First-principles data

## Au<sub>3</sub>InSb [No. 63]
r²SCAN results
absorption of a small sphere in water (400 to 700 nm): 18 μm²/μm³
absorption of a small sphere in water (700 to 1350 nm): 4.5 μm²/μm³

## Ca<sub>2</sub>Al<sub>3</sub> [No. 43]
r²SCAN results
absorption of a small sphere in water (400 to 700 nm): 19 μm²/μm³
absorption of a small sphere in water (700 to 1350 nm): 4.1 μm²/μm³

## La<sub>2</sub>In<sub>3</sub>Sn<sub>3</sub> [No. 47]
r²SCAN results
absorption of a small sphere in water (400 to 700 nm): 15 μm²/μm³
absorption of a small sphere in water (700 to 1350 nm): 3.1 μm²/μm³

## YPdP [No. 62]
r²SCAN results
absorption of a small sphere in water (400 to 700 nm): 10 μm²/μm³
absorption of a small sphere in water (700 to 1350 nm): 2.8 μm²/μm³

## Ti<sub>3</sub>Fe<sub>2</sub>Ru [No. 123]
r²SCAN results
absorption of a small sphere in water (400 to 700 nm): 7.6 μm²/μm³
absorption of a small sphere in water (700 to 1350 nm): 3.5 μm²/μm³

## ScZr<sub>2</sub>Ru<sub>2</sub> [No. 63]
r²SCAN results
absorption of a small sphere in water (400 to 700 nm): 12 μm²/μm³
absorption of a small sphere in water (700 to 1350 nm): 4.2 μm²/μm³

## NbNi<sub>4</sub>Zn [No. 216]
r²SCAN results
absorption of a small sphere in water (400 to 700 nm): 13 μm²/μm³
absorption of a small sphere in water (700 to 1350 nm): 3.8 μm²/μm³

## Ta<sub>3</sub>CoB<sub>7</sub> [No. 63]
r²SCAN results
absorption of a small sphere in water (400 to 700 nm): 14 μm²/μm³
absorption of a small sphere in water (700 to 1350 nm): 3.9 μm²/μm³

## HfRhIn<sub>5</sub> [No. 123]
r²SCAN results
absorption of a small sphere in water (400 to 700 nm): 13 μm²/μm³
absorption of a small sphere in water (700 to 1350 nm): 5.5 μm²/μm³

## fluorite-type cobalt disilicide [No. 225]
r²SCAN results
absorption of a small sphere in water (400 to 700 nm): 16 μm²/μm³
absorption of a small sphere in water (700 to 1350 nm): 12 μm²/μm³

## C15 Laves phase TaV<sub>2</sub>
r²SCAN results
absorption of a small sphere in water (400 to 700 nm): 9.2 μm²/μm³
absorption of a small sphere in water (700 to 1350 nm): 3.2 μm²/μm³

## Ag<sub>2</sub>AuF<sub>8</sub> [No. 12]
r²SCAN results
absorption of a small sphere in water (400 to 700 nm): 49 μm²/μm³
absorption of a small sphere in water (700 to 1350 nm): 9.9 μm²/μm³